Simulation summary

BaMgCu2Si2 (No. 164) was studied in r²SCAN, where its reflectance trough wavelength equals 610 nm and its reflectivity at the dip wavelength equals 34 %. Within r2SCAN+rVV10, Tl2HgCl4 (No. 55) is found to have a formation energy from the elements of -1.1 eV per atom. Within r²SCAN, LiZn13 (No. 226) (remark: metallic, and in good metals electrons carry most of the heat) is found to have a bulk modulus divided by modulus of rigidity of 1.53, a longitudinal wave velocity of 4.80 km/s, a shear-wave speed cs of 2.84 km/s, an average acoustic velocity of 3.15 km/s, a Debye temperature of 375 K and a minimum lattice contribution to the thermal conductivity of 0.94 W/(m·K). Fe3Rh4Si (I4/mmm) was studied in r²SCAN, where its unscreened free-carrier plasma energy ħω_p equals 4.33 eV, its lowest of the three principal unscreened plasma energies equals 4.23 eV, its lowest plasmon energy equals 17.38 eV, its solar absorptance αs (opaque) equals 43 %, its visible light transmission (VLT) through a 10 nm film equals 18 % and its spectral width of the indefinite-permittivity range equals 0.00 eV. Sr2CrPt4Ge3 (No. 115) was studied in r²SCAN, where its mean atomic volume equals 20 Å³/atom. Within r2SCAN+U, K6CoF8 (No. 166) is found to have a formation energy from the elements of -2.8 eV per atom. PbLuCuSeS2 (Cmcm) was studied in r²SCAN, where its calculated smallest direct band-gap energy Eg,dir equals 1.74 eV and its calculated electronic band gap Eg with SOC included equals 0.99 eV. TlScSnS3 (No. 63) was studied in r2SCAN+rVV10, where its shortest Sc–S distance equals 2.56 Å, its shortest Sn–S distance equals 2.58 Å and its shortest Tl–S distance equals 2.90 Å. Nb6RhGa (No. 200) was studied in r²SCAN, where its unscreened free-carrier plasma energy ħω_p equals 3.34 eV, its lowest plasmon energy equals 20.20 eV, its negative of the ratio of the real to the imaginary part of the permittivity at 633 nm equals 0.35, its solar absorptance αs (opaque) equals 32 %, its visible light transmission (VLT) through a 10 nm film equals 14 % and its average interband contribution to Im(ε) in the 800–2500 nm range equals 69. Cu2HgO4 (No. 141) was studied in r2SCAN+SOC, where its magnitude of the valence-band spin splitting equals 0.00 meV, its valence-band spin-splitting constant equals 0.00 eV Å, its energy separation of the spin-split conduction bands equals 0.00 meV and its spin-splitting coefficient αCB equals 0.00 eV Å. Within r²SCAN, Y3RhPd2Sn3 (P-62m) is found to have a 5s-projected electron count per Sn site in the occupied bands of 1.3, an occupied Sn 5s band centre relative to EF of -7.83 eV, a 5p-projected electron count per Sn site in the occupied bands of 2.9 and an occupied Sn 5p band centre relative to EF of -2.80 eV. Within r²SCAN, VCrAlC (No. 164) is found to have an electric field gradient Vzz at V of 0.93 ×10²¹ V/m², an EFG asymmetry parameter η at the V site of 0.16, an abs(CQ) for V of 1.17 MHz, a frequency of the uppermost V NQR line of 0.250 MHz, an electric field gradient Vzz at Cr of -0.61 ×10²¹ V/m² and an EFG asymmetry parameter η at the Cr site of 0.44. MgNbZn2 (No. 123) was studied in r²SCAN, where its shear elastic modulus equals 59.4 GPa, its Young's modulus E equals 148 GPa, its Poisson's ratio equals 0.25, its density equals 6.34 g/cm^3, its bulk modulus equals 97.1 GPa and its universal elastic anisotropy (AU) equals 1.8. Within r²SCAN, Na4TlCe3S8 (No. 166) is found to have an electronic DOS at the Fermi energy of 0.98 per eV per atom. Within r²SCAN, K3RuO4F (No. 140) is found to have a 2p-projected electron count per F site in the occupied bands of 5.8 and a band center ε_2p − E_VBM of occupied F states of -2.54 eV. Within r²SCAN, YCu2Al (No. 225) is found to have an absorption cross section per particle volume (C_abs/V) for a small sphere immersed in water, 400 to 700 nm of 18 μm²/μm³ and an absorption cross section per particle volume (C_abs/V) for a small sphere immersed in water, 700 to 1350 nm of 6.7 μm²/μm³. Within r2SCAN+rVV10 shifted to the HSE06 gap, KMnSe2 (No. 2) is found to have a static index of refraction (electronic only) of 2.58, an optical permittivity ε_opt of 6.67, a n(589 nm) of 2.56, a long-wavelength birefringence of 0.641, a birefringence at 589 nm of 0.899 and a photon energy at which the direct absorption coefficient reaches 1 μm⁻¹ of 1.10 eV. NbPtB (Cmcm) was studied in r²SCAN, where its unscreened free-carrier plasma energy ħω_p equals 4.71 eV, its lowest of the three principal unscreened plasma energies equals 3.08 eV, its lowest plasmon energy equals 18.54 eV, its solar absorptance αs (opaque) equals 41 %, its visible light transmission (VLT) through a 10 nm film equals 17 % and its spectral width of the indefinite-permittivity range equals 0.00 eV. Ta2AuC (No. 166) was studied in r²SCAN, where its optical dielectric constant (real part, 633 nm) equals -0.79 and its imaginary part of the dielectric function at 633 nm equals 21. C14H20MnN2O14 (No. 2) was studied in r2SCAN+U+rVV10, where its total magnetic moment per atom equals 0.1 μB/atom. Within r2SCAN+rVV10, C5H6N10O (No. 2) is found to have a 44 component of the elastic stiffness tensor in Voigt notation of 21.0 GPa, a 55 component of the elastic stiffness tensor in Voigt notation of 9.8 GPa, a 66 component of the elastic stiffness tensor in Voigt notation of 10.8 GPa, a 14 component of the elastic stiffness tensor in Voigt notation of -2.4 GPa, a 15 component of the elastic stiffness tensor in Voigt notation of 2.9 GPa and a 16 component of the elastic stiffness tensor in Voigt notation of 4.7 GPa. Within r²SCAN, Y4Cu2AuSb8 (I-42m) is found to have an electric field gradient Vzz at Y of -0.87 ×10²¹ V/m², an EFG asymmetry parameter η at the Y site of 0.45, an electric field gradient Vzz at Cu of -1.11 ×10²¹ V/m², an EFG asymmetry parameter η at the Cu site of 0.33, an abs(CQ) for Cu of 5.92 MHz and a frequency of the uppermost Cu NQR line of 3.02 MHz. Sb2Te (No. 63) was studied in r2SCAN+rVV10, where its dNN(Sb–Sb) equals 3.00 Å and its shortest Sb–Te distance equals 3.08 Å. Ba3Se2S (No. 164) was studied in r2SCAN+rVV10, where its energy separation ΔE to the next valence band equals 0.00 eV.